Calculated properties

According to r²SCAN, Zr2PtAu (space group P4/mmm) has a DOS within ~0.2 eV of E_F of 1.038 states/eV per atom, an average Fermi velocity of 5.060 10⁵ m/s, an elastic stiffness coefficient c11 of 174.9 GPa, an elastic stiffness coefficient c12 of 104.6 GPa, an elastic stiffness coefficient c13 of 162.3 GPa and an elastic stiffness coefficient c33 of 216.4 GPa. According to mBEEF, orthorhombic PtSi (space group Pnma) (+1.5% biaxial strain in the (100) plane) has a DOS within ~0.2 eV of E_F of 0.227 states/eV per atom, a strain energy E_s of 6.604 meV per atom and an average in-plane normal stress (+ tensile, − compressive) of 4.691 GPa. At the r²SCAN+SOC level, zinc indium nitride (Zn2InN) (space group R-3m) shows a DOS within ~0.2 eV of E_F of 0.232 states/eV per atom and an average Fermi velocity of 5.904 10⁵ m/s. At the SG4 level, V2MoIr (space group Fm-3m) shows a DOS within ~0.2 eV of E_F of 1.020 states/eV per atom. According to rVV10, WReS3Te (space group P3m1) has a DOS within ~0.2 eV of E_F of 0.395 states/eV per atom. At the r²SCAN level, Ta2Si3C4Ge (space group I-4m2) (-4.5% biaxial strain in the (110) plane) shows a DOS within ~0.2 eV of E_F of 0.509 states/eV per atom and an average in-plane normal stress (+ tensile, − compressive) of -9.772 GPa. At the HSE level, the Ti-V-Cr compound TiVCr4 (space group F-43m) shows a DOS within ~0.2 eV of E_F of 0.426 states/eV per atom, a Voigt–Reuss–Hill shear modulus of 79.58 GPa, a polycrystalline Young's modulus (Hill) of 215.7 GPa, an elastic stiffness coefficient c11 of 324.2 GPa, an elastic stiffness coefficient c12 of 209.6 GPa and an elastic stiffness coefficient c44 of 99.18 GPa. At the HSE level, Sc3IrGa5 (space group P-62m) shows a DOS within ~0.2 eV of E_F of 0.265 states/eV per atom. At the LDA level, vanadium palladium silicide (V4PdSi5) (space group P4/mmm) shows a DOS within ~0.2 eV of E_F of 0.923 states/eV per atom. According to optPBE-vdW, the Fe-Rh-Al compound FeRh3Al2 (space group P4/mmm) (+3% uniaxial strain along [100]) has a DOS within ~0.2 eV of E_F of 0.574 states/eV per atom, a spin polarization ratio near the Fermi energy of -62.14 %, a largest atomic spin magnetic moment of 3.137 μB, a strain energy E_s of 5.680 meV per atom and a uniaxial stress (tension positive) of 3.891 GPa. At the HSE level, the Pd-Mn compound PdMn8 (space group I4/mmm) (on the lattice of PdNi8) (remark: doubtful: it relaxed to a cell whose proportions differ from the given one's by over 8%) shows a DOS within ~0.2 eV of E_F of 0.752 states/eV per atom. At the HISS level, the Zr-Rh-Ni-Ga compound Zr3Rh2NiGa3 (space group P-62m) shows a DOS within ~0.2 eV of E_F of 0.227 states/eV per atom. According to LAK, Ir2Ga3 (space group P-3m1) has a DOS within ~0.2 eV of E_F of 0.478 states/eV per atom. At the r²SCAN level, scandium aluminum silicide (ScAlSi) (space group I4/mmm) (on the lattice of ScAlGe) shows a DOS within ~0.2 eV of E_F of 0.407 states/eV per atom, a direction-averaged ω_p of 4.255 eV, a ħω_p,ab of 4.286 eV, a c-axis Drude plasma frequency of 4.193 eV, a bulk resistivity × MFP, directional mean of 15.30 10⁻¹⁶ Ω m² and a ρλ figure of merit for basal-plane transport of 15.60 10⁻¹⁶ Ω m². At the AM05 level, barium cadmium copper phosphide (BaCdCu2P2) (space group P-3m1) (on the lattice of BaMgCu2P2) shows a DOS within ~0.2 eV of E_F of 0.136 states/eV per atom. According to r²SCAN+SOC, hafnium vanadium nitride (Hf3VN) (space group Pm-3m) (on the lattice of Hf3TiN) has a DOS within ~0.2 eV of E_F of 0.768 states/eV per atom, a largest atomic spin magnetic moment of 1.698 μB and a largest single-atom μ_orb (magnitude) of 0.106 μB. According to GGA-PBEsol, strontium gold arsenide (SrAu2As2) (space group I4/mmm) has a DOS within ~0.2 eV of E_F of 0.337 states/eV per atom. At the SCAN level, Sc2PtPd (space group P4/mmm) shows a DOS within ~0.2 eV of E_F of 0.515 states/eV per atom and an average Fermi velocity of 7.428 10⁵ m/s. According to HISS, LaRu2Si2B (space group P4/mmm) has a DOS within ~0.2 eV of E_F of 0.277 states/eV per atom. At the WC level, strontium iridium germanide (SrIrGe2) (space group R-3m) shows a DOS within ~0.2 eV of E_F of 0.590 states/eV per atom and an average Fermi velocity of 4.146 10⁵ m/s. According to r²SCAN+SOC, TaPt2Ni (space group I-4m2) has a DOS within ~0.2 eV of E_F of 0.370 states/eV per atom and an average Fermi velocity of 4.854 10⁵ m/s. At the LDA level, calcium gallium nitride (Ca3GaN3) (space group P4/mmm) shows a DOS within ~0.2 eV of E_F of 0.201 states/eV per atom. According to HISS, tungsten arsenide (WAs2) (space group P6422) has a DOS within ~0.2 eV of E_F of 0.360 states/eV per atom. According to LAK, the Nb-W compound NbW3 (space group P4/mmm) has a DOS within ~0.2 eV of E_F of 0.336 states/eV per atom and an average Fermi velocity of 7.680 10⁵ m/s. At the SOGGA level, Ta2Ti2GeSi (space group P4mm) shows a DOS within ~0.2 eV of E_F of 0.575 states/eV per atom, a Voigt–Reuss–Hill shear modulus of 82.21 GPa, a polycrystalline Young's modulus (Hill) of 215.2 GPa, an elastic stiffness coefficient c11 of 246.5 GPa, an elastic stiffness coefficient c12 of 190.1 GPa and an elastic stiffness coefficient c13 of 112.3 GPa. According to HSE, tungsten sulfide (WS) (space group I41md) has a DOS within ~0.2 eV of E_F of 0.527 states/eV per atom and an average Fermi velocity of 5.361 10⁵ m/s. According to HSE, the V-Cu compound V3Cu (space group Cmmm) (on the lattice of V3Pd) has a DOS within ~0.2 eV of E_F of 0.757 states/eV per atom and an average Fermi velocity of 3.525 10⁵ m/s. According to HSE, SrIrZn2 (space group R3m) (-4.5% biaxial strain in the (0001) plane, other dimensions held) has a DOS within ~0.2 eV of E_F of 0.274 states/eV per atom, an average Fermi velocity of 5.698 10⁵ m/s, a strain energy E_s of 68.64 meV per atom and an average in-plane normal stress (+ tensile, − compressive) of -11.59 GPa. According to vdW-DF2, the Mg-La-Au-Zn compound MgLaAu2Zn2 (space group P-3m1) has a DOS within ~0.2 eV of E_F of 0.627 states/eV per atom, a Voigt–Reuss–Hill shear modulus of 12.15 GPa, a polycrystalline Young's modulus (Hill) of 33.98 GPa, an elastic stiffness coefficient c11 of 92.64 GPa, an elastic stiffness coefficient c12 of 58.45 GPa and an elastic stiffness coefficient c13 of 34.60 GPa. According to LDA, the Y-Pt-Cu compound YPt2Cu (space group P4/mmm) has a DOS within ~0.2 eV of E_F of 0.158 states/eV per atom and an average Fermi velocity of 6.731 10⁵ m/s. According to GGA-PBEsol, the Rh-Pb compound RhPb2 (space group I4/mcm) (on the lattice of RhSn2) has a DOS within ~0.2 eV of E_F of 0.445 states/eV per atom. At the BEEF-vdW level, NbIr5Al4 (space group P4/mmm) shows a DOS within ~0.2 eV of E_F of 0.214 states/eV per atom.